Calculated properties

Formula & Space group & Theory & Remark & Alloy formation enthalpy from the I4mm parent compounds SrCaZnN2 and SrMgZnN2 [meV per atom] \\
\hline
CaMgN4Sr2Zn2 & Amm2 & PET-OMAD-S (machine-learned potential) & doubtful: the cell and its end members may not have kept one structure & 3.261 \\